| crystal | space group | case | theory | formation energy from the elements [eV per atom] | experiment |
|---|---|---|---|---|---|
| AlVO3 | R32 | - | DFT-PBE | -2.56 | - |
| monoclinic Li4Mn4NiAs4 | Cm, #8 | - | DFT-r2SCAN | -0.55 | - |
| KAu4In4 | I4/m | no spin | DFT-r2SCAN | -0.25 | - |
| orthorhombic SmFeN2 | Cmcm, #63 | - | DFT-r2SCAN | -0.98 | - |
| cubic NaAu | Fd-3m, #227 | - | DFT-PBE | -0.29 | - |
| RbOCN | Ama2 | - | r2SCAN+rVV10 | -1.11 | - |
| tetragonal Sr2FeO3Br | P4/nmm, #129 | - | r2SCAN+rVV10 | -2.58 | - |
| trigonal HgTaO3 | P-31m, #162 | - | DFT-r2SCAN | -2.24 | - |
| hexagonal Hf2S | P63/mmc, #194 | - | r2SCAN+rVV10 | -1.20 | - |
| LaThPN4 | P-3m1 | - | DFT-r2SCAN | -1.43 | - |
| triclinic PbTcI2Cl4 | P-1, #2 | - | r2SCAN+rVV10 | -0.88 | - |
| triclinic LaNiF7 | P-1, #2 | - | DFT-r2SCAN | -2.93 | - |
| monoclinic NaPS2 | Cm, #8 | - | DFT-HSE06 | -0.49 | - |
| hexagonal YI3 | P63/mcm, #193 | - | r2SCAN+rVV10 | -1.57 | YI3 (R-3): formation enthalpy = -598 kJ/mol (298 K) |
| rhombohedral Hg3V2O8 | R-3m, #166 | - | DFT-r2SCAN | -1.49 | - |
| tetragonal LaRuGeH | P4/nmm, #129 | - | DFT-r2SCAN | -0.76 | - |
| orthorhombic CoMnCrO4 | Imma, #74 | - | r2SCAN+U | -1.97 | - |
| triclinic Na2W4O13 | P-1, #2 | - | r2SCAN+rVV10 | -2.35 | formation enthalpy = -4157.6 kJ/mol, or -2.2679 eV/atom (298 K) |
| Co8Ni3Cu3 | P-6m2 | - | DFT-r2SCAN | 0.02 | - |
| tetragonal YAu2Si2 | I4/mmm, #139 | - | DFT-r2SCAN | -0.60 | - |
| ZrTiS2 | P-6m2 | - | DFT-r2SCAN | -1.73 | - |
| orthorhombic Ca2CdSnS4 | Pmmm, #47 | - | vdW-DF-cx | -1.40 | - |
| RbNiCrF6 | F-43m | - | r2SCAN+U | -2.80 | - |
| tetragonal Mn4FeAl3 | I4/mmm, #139 | - | DFT-r2SCAN | -0.22 | - |